Computed values

Crystal  Space group  Case  Method  Workfunction [eV]  experiment
InRh$_2$Ba  R$\bar{3}$m, No. 166  (10$\bar{1}$0) surface plane, slab thickness = 8.0 Å  HSE  3.24  -
Zn$_2$Ni$_2$NbTi  -  film with its surfaces parallel to the (10$\bar{1}$0) planes, thickness: approx. 15 Å  SG4  4.73  -
Pt3Sn4  C2/m  (001) surface, 10.8 Å film  GGA-PBEsol  4.59  -
NiCo$_3$Mn$_4$  I4/mmm, No. 139  (100) surface plane, slab thickness = 8.0 Å  HSE12  4.07  -
Pd$_3$Ca$_2$Sb  P6$_3$/mmc, No. 194  (10$\bar{1}$0) surface plane, slab thickness = 9.7 Å  DFT-LDA  2.56  -
Bi2Te3-type indium(III) telluride  R$\bar{3}$m, No. 166  2D sheet, 3-layer  r2SCAN+D3(BJ)  5.50  -
InAg$_2$  -  film with its surfaces parallel to the (101) planes, t$_{film}$ ≈ 8 Å, surface ∥ parent {610}_cubic, outermost In → Au  BEEF-vdW  4.61  -
In$_4$Rh$_5$Mn  P4/mmm, No. 123  (110) surface plane, slab thickness = 8.9 Å  HSE  4.51  -
Al$_3$AuSc$_2$  P6$_3$/mmc, No. 194  (10$\bar{1}$0) surface plane, slab thickness = 9.3 Å  GGA-PBEsol  3.62  -
AlAu$_4$Y$_5$  P4/mmm, No. 123  (110) surface plane, slab thickness = 10.1 Å  r2SCAN+SOC  3.41  -
Cu$_2$PdPt  -  film with its surfaces parallel to the (110) planes, thickness: approx. 8 Å  GGA-PBEsol  5.33  -
InAuMgCa  -  film with its surfaces parallel to the (110) planes, ~12 Å thick, indexed on the ordered crystal's axes, outermost In replaced by Cd  HSE12s  3.79  -
MAX-phase GaV$_2$C  -  (11$\bar{2}$0) surface plane, slab thickness = 7.3 Å  r2SCAN+SOC  3.79  -
OsAl  -  (110) film, about 11 Å thick  r²SCAN  4.94  -
RhTi$_2$  I4/mmm, No. 139  (110) surface plane, slab thickness = 8.6 Å  vdW-DF-cx  3.80  -
NiLuLiGe  F$\bar{4}$3m, No. 216  (110) surface plane, slab thickness = 4.3 Å  HLE16  3.14  -
NiPt$_5$GeSi$_2$  Amm2, No. 38  (010) surface plane, slab thickness = 17.3 Å  r2SCAN+rVV10  5.22  -
Cu$_2$AgPt  P4/mmm, No. 123  (110) surface plane, slab thickness = 7.9 Å  r2SCAN+SOC  4.79  -
ScNb2B6  P6/mmm  (10-10) surface, 4.6 Å film  GGA-PBEsol  4.79  -
Ir3Sn4  -  (10-11) film, about 7 Å thick, with Si for the outermost Sn  GGA-PBEsol  5.01  -
copper germanide  Pm$\bar{3}$m, No. 221  (311) surface plane, slab thickness = 5.5 Å  HSE  4.41  Cu3Ge (ε1 (orthorhombic), Pmmn): work function = 4.47 eV (film, epitaxial on c-plane sapphire, twinned, average over surface, KPFM)
Pd$_{12}$W  Im$\bar{3}$, No. 204  (001) surface plane, slab thickness = 3.7 Å  vdW-DF3-opt2  5.10  -
AlCuIrZr  F$\bar{4}$3m, No. 216  (110) surface plane, slab thickness = 6.6 Å  r²SCAN  3.98  -
vanadium aluminum carbide  -  film with its surfaces parallel to the (11$\bar{2}$0) planes, ~7 Å thick, indexed on the ordered crystal's axes, outermost Al replaced by Sn  HSE  3.79  -